Computed values

## amorphous phase of InGaZnO4 (270 K/ps quench), O atom (bonded to 3 Ga at 1.86 to 1.91 Å), quenched, defect-free, sample ID 2
LAK on r2SCAN geometries results
remark: such values missed their lab check; a learned potential made the glass
quadrupole coupling C_Q of ¹⁷O: 4.91 MHz

## GeBr2⁺ + O + 2e⁻ channel in electron ionization of gaseous GeOBr2
B2GP-PLYP-D3(BJ)//ωB97X-D3(BJ) results
remark: not checked against measurements
thermochemical threshold energy at 0 K: 13.01 eV

## a free-standing (100) film of 4 cation layers cut from polar orthorhombic (Pca21) ZrO2, polar axis c, in-plane lattice relaxed, with areas as cut, bare
HSE06 on r2SCAN+rVV10 geometries results
remark: not checked against measurements
surface energy (mean of both faces): 1.70 J/m²
energy relative to the bulk monoclinic (P21/c) phase: 746.1 meV per cation
energy of the crystal that it was cut from relative to the bulk monoclinic (P21/c) phase: 62.7 meV per cation
magnitude of the difference between its faces' vacuum levels: 0.42 eV

## polar orthorhombic (Pca21) HfO2 with Al on 12.5% of the cation sites, Ge on 6.25% of the cation sites and compensating vacancies on 3.12% of the O sites, stress-free, one quasi-random Hf26Al4Ge2O62 cell, uniform polarization reversal through the tetragonal structure
r2SCAN+rVV10 results
remark: the polar phase is strongly distorted; the tetragonal structure is distorted
mean travel of the anions relative to the cations: 0.353 Å
effective charge of an anion over its travel: -1.91 e

## c-silicon, silver on a lattice site, ground-state structure at each charge state q
HSE06 results
remark: the spin is unsure
change in formation energy at a hydrostatic volume change of -1.5% (charge +1, Fermi level at the valence band top): 52 meV
change in formation energy at a hydrostatic volume change of +1.5% (charge +1, Fermi level at the valence band top): -54 meV
change in formation energy at -2% biaxial strain in the (001) plane in the most favourable orientation (charge +1, Fermi level at the valence band top): 64 meV
change in formation energy at +2% biaxial strain in the (001) plane in the most favourable orientation (charge +1, Fermi level at the valence band top): -70 meV
change in formation energy at -1% strain under uniaxial stress along [110] in the most favourable orientation (charge +1, Fermi level at the valence band top): 26 meV
change in formation energy at +1% strain under uniaxial stress along [110] in the most favourable orientation (charge +1, Fermi level at the valence band top): -14 meV

## wurtzite AlN with Y on 16.7% of the cation sites, with the dopants confined to every second basal plane, stress-free, Al40Y8N48 cell
r²SCAN results
static permittivity perpendicular to c (at fixed strain): 9.35
static permittivity along c (at fixed strain): 10.36

## polar orthorhombic (Pca21) HfO2 with uncompensated vacancies on 1.56% of the O sites, (111) film at 0% biaxial strain, Hf32O63 cell, uniform polarization reversal with oxygen crossing the cation planes, through Pbcm
r²SCAN results
remark: the same calculation in r2SCAN+rVV10 missed its lab check; real films switch at far lower fields
intrinsic coercive field from the path's steepest slope (forward): 18.3 MV/cm
intrinsic coercive field from the path's steepest slope (backward): 18.9 MV/cm

## Σ19 (331)[1-10] symmetric tilt grain boundary in diamond-cubic C
r²SCAN results
remark: not checked against measurements
grain boundary energy: 1.837 J/m²
excess volume per area: 0.06 Å

## amorphous In-Zn oxide (In:Zn = 1:3), Zn atom (bonded to 4 O; 3.19 Å from the defect) at an O vacancy (charge +2; the missing O was bonded to 1 In and 3 Zn; nearest metals Zn at 1.7 Å, In at 2.0 Å, Zn at 2.6 Å, Zn at 3.1 Å and Zn at 3.2 Å)
HSE06 on r2SCAN geometries results
remark: such values missed their lab check; a learned potential made the glass
quadrupole coupling C_Q of ⁶⁷Zn: 22.6 MHz

## CHC overlayer on Rh(211), surface cell area 1.07 nm²
rev-vdW-DF2 results
work function (0.9 per nm²): 5.00 eV
mean Bader charge per adsorbate (0.9 per nm²): -0.48 e
work function (2.8 per nm²): 4.73 eV
mean Bader charge per adsorbate (2.8 per nm²): -0.48 e
work function (3.7 per nm²): 4.57 eV
mean Bader charge per adsorbate (3.7 per nm²): -0.47 e

## Si-terminated fluorite CoSi2(111) / C11b WSi2(110) junction, layers bottom-up, 4:3 surface cells, max. strain 2.3%, close-packed directions parallel
PBEsol+SOC + Landauer transport results
remark: the same calculation in r2SCAN missed its lab check on sharp joins of pure metals; an idealized interface; sensitive to the cell, as the crystal has few channels
specific resistance: 11.8 fΩ m²
mean electron reflection probability (incident from the lower CoSi2): 92.4 %
mean electron reflection probability (incident from the upper WSi2): 54.1 %
Landauer conductance per area: 0.06211 ×10¹⁵ S/m²

## Br⁻ formation from gaseous SiFClBr by electron-induced ion-pair dissociation, leaving SiFCl⁺
B2GP-PLYP-D3(BJ)//ωB97X-D3(BJ) results
remark: not checked against measurements
thermochemical threshold energy at 0 K: 8.82 eV

## B4 zinc oxide, lanthanum incorporated on the zinc sublattice, charge +1, defect conc. 1E20 cm-3, w/o free-carrier scattering
HSE06 (partly with r2SCAN force constants) + T-matrix and Boltzmann transport results
remark: the same calculation in r2SCAN missed its lab check on dopants that give free carriers; the defect's scattering is probably a little low
mean phonon-defect scattering rate (1.5 THz): 78 ns⁻¹
mean phonon-defect scattering rate (2 THz): 170 ns⁻¹
mean phonon-defect scattering rate (3 THz): 54 ns⁻¹
mean phonon-defect scattering rate (4 THz): 48 ns⁻¹

## amorphous In2O3, O atom (bonded to 3 In; 2.94 Å from the defect) at an O vacancy (charge 0; the missing O was bonded to 4 In; nearest metals In at 2.0 Å, In at 2.0 Å, In at 2.4 Å, In at 2.7 Å and In at 4.0 Å)
LAK on r2SCAN geometries results
remark: such values missed their lab check; a learned potential made the glass; it may ionize in a larger cell
quadrupole coupling C_Q of ¹⁷O: 5.63 MHz

## monolayer of GeSe isostructural with SnS, at +4% biaxial strain, in a form with the cell's two metals shifted opposite ways, on the polar form's lattice
PBEsol results
remark: not checked against measurements
energy relative to the polar form: 88.20 meV per 4-atom cell

## the reaction HCl* → Cl* + H* on Mo(110) precovered with 10.7 O per nm², 1.12 nm² cell
rev-vdW-DF2 results
remark: not checked against measurements; an adsorbed state may be short-lived; the layer rearranges into a lower form than its reference; the layer has a lower arrangement that the search missed
reaction energy (each species adsorbed separately): -1.71 eV

## CN on the (111) surface of nickel
rev-vdW-DF2 results
remark: this method missed its lab check
formation energy (against CH4(g), NH3(g) and H2(g)): 2.12 eV

## amorphous In-Ga-Zn oxide (In:Ga:Zn = 10:1:1), In atom (neighbours O at 2.06, 2.08, 2.11, 2.11 and 2.25 Å; nearest metal In at 3.20 Å; 5.09 Å from the defect) at an O vacancy (charge +1; the missing O was bonded to 3 In and 1 Ga; nearest metals Ga at 1.9 Å, In at 2.3 Å, In at 2.5 Å, In at 2.8 Å and In at 3.5 Å)
HSE06 on r2SCAN geometries results
remark: not checked against measurements; a learned potential made the glass; this method's Ga and In couplings were 30 to 70% too small in two measured radicals; the isotropic part lacks core polarization; this form is never the stable one in HSE06
isotropic ¹¹⁵In hyperfine coupling: 117 MHz
principal ¹¹⁵In hyperfine value (smallest in size): 114 MHz
principal ¹¹⁵In hyperfine value (middle in size): 114 MHz
principal ¹¹⁵In hyperfine value (largest in size): 124 MHz

## polar orthorhombic (Pca21) Hf0.5Zr0.5O2 with Gd on 6.25% of the cation sites and compensating vacancies on 1.56% of the O sites, (001) film at -2% biaxial strain, one quasi-random Hf15Zr15Gd2O63 cell, uniform polarization reversal through the tetragonal structure
HSE06 on r2SCAN+rVV10 geometries results
remark: not checked against measurements
switching barrier: 44.0 meV per formula unit

## bare Ru(0001) following oxygen adsorption, 1.3 × 10¹⁴ cm⁻² O added, reaction H2O(g) → O(surface) + H2(g), 0.76 nm² surface cell
RPBE//r2SCAN+rVV10 results
remark: r2SCAN+rVV10 missed its lab check
mean reaction energy (from zero up to this coverage): -0.23 eV

## Nb-doped 2H-WSe2 (P63/mmc) with 3.12% of W sites substituted (5.0×10²⁰ cm⁻³), layered bulk crystal, periodic neutral dopants, pristine r2SCAN+rVV10 cell, no SOC
TASK on r2SCAN+rVV10 geometries results
remark: the same calculation in HSE06 missed its lab check
computed change in the band gap on doping (between the host-like band edges): -0.038 eV

## gas-phase reaction SiH3(OiPr) → SiH3(OH) + propene
PBE0-D3(BJ) results
remark: not checked against measurements
activation enthalpy at 298 K (one step): 241.4 kJ/mol
activation entropy at 298 K and 1 bar (one step): 5 J/(mol K)

## pristine W(110), Mo(CO)6 adsorbed on a full inhibitor layer of methanethiol (bound by MeSH → CH3S* + ½ H2; 8.1 per nm²), 10 Pa gas pressure, 1.48 nm² cell
transition-state theory on r2SCAN+rVV10 results
remark: not checked against measurements; with estimated vibrations
log10 of the equilibrium fractional coverage by the intact molecule, ignoring reactions (250 °C): -9.1

## dissociation of adsorbed Mo(NH)F4 into adsorbed Mo(NH)F3 and F on Mo/N-terminated β-Mo2N(001)
rev-vdW-DF2 results
remark: this method puts whole depositions too far uphill
reaction energy (each species adsorbed separately): -0.39 eV

## SiH2I + Br⁻ channel of DEA to gaseous SiH2BrI
r2SCAN-D4//ωB97X-D3(BJ) results
remark: not checked against measurements
thermochemical threshold energy at 0 K: 0.45 eV

## C2H4(ads) on Mo3Si(110) with Si termination
detailed balance with unit sticking on rev-vdW-DF2 results
remark: this method missed its lab check on binding energies
log10 of the desorption rate constant in s⁻¹ (200 °C): 8.6
log10 of the desorption rate constant in s⁻¹ (300 °C): 10.0
log10 of the desorption rate constant in s⁻¹ (400 °C): 10.9

## free pair of neutral hydrogen atoms, lowest electronic state obtained, classical binary collision, repulsive part of the potential only, energy in the centre-of-mass frame
scalar-relativistic ωB97M-V results
remark: not checked against measurements
momentum-transfer cross section (at 100 eV): 0.0534 Å²

## wurtzite aluminum nitride [P63mc], interstitial tungsten
G0W0 from r2SCAN + r2SCAN relaxation energies results
remark: a lower state may be missing; spin-orbit coupling matters here, and is left out; less sure for a partly filled d or f shell; the host's gap may be too narrow; not converged with the cell's size; not checked against measurements
transition level above valence band (+1/0): 4.13 eV

## P42/nmc-phase ZrO2 whose cation sites are 6.25% Be and whose O sites are 3.12% vacant, the vacancies compensating the dopant, stress-free, Zr30Be2O62 SQS supercell, one configuration
r2SCAN+rVV10 results
mean Born effective charge of Be: 2.01 e
mean Born effective charge of Zr: 5.34 e
mean Born effective charge of O: -2.65 e

## elementary step B2* → 2B* on the Ir(211) surface
rev-vdW-DF2 results
remark: the saddle has no imaginary mode on a rigid slab; the barrier may be too low, as DFT didn't follow the whole path
B-B distance in the transition state (breaking bond): 2.10 Å
net Bader charge on the adsorbate in the transition state: 0.50 e
zero-point correction to the forward barrier: -0.04 eV

## amorphous In-Ga-Zn-O (In:Ga:Zn = 2:1:1), O atom (bonded to 3 In and 1 Ga; 3.44 Å from the defect) at an O vacancy (charge +2; the missing O was bonded to 2 Ga and 1 Zn; nearest metals Zn at 2.0 Å, Ga at 2.2 Å, Ga at 2.3 Å, Ga at 2.5 Å and Ga at 3.3 Å)
r²SCAN results
remark: such values missed their lab check; a learned potential made the glass
quadrupole coupling C_Q of ¹⁷O: -1.56 MHz
field-gradient asymmetry η: 0.85

## indium zinc oxide (amorphous, 1 In per 1 Zn), In atom (with a share of the trapped electrons; neighbours O at 2.18, 2.21, 2.27, 2.35 and 2.41 Å; nearest metal Zn at 2.71 Å; 2.0 Å from the defect) at an O vacancy (charge 0; the missing O was bonded to 2 In and 3 Zn; nearest metals Zn at 1.7 Å, In at 2.0 Å, Zn at 2.2 Å, Zn at 2.6 Å and In at 2.6 Å)
HSE06 ΔSCF on r2SCAN geometries results
remark: not checked against measurements; a learned potential made the glass
core-level In 3d binding-energy shift (relative to its element's mean in the defect-free film): -0.43 eV